Simulation summary

cubic UNi4Al [F-43m, cubic] was studied in PBEsol, where its ΔHf equals -0.33 eV per atom.
trigonal Pt2Co5Ni3 [P3m1, trigonal] was studied in r2SCAN, where its ΔHf equals 0.02 eV per atom.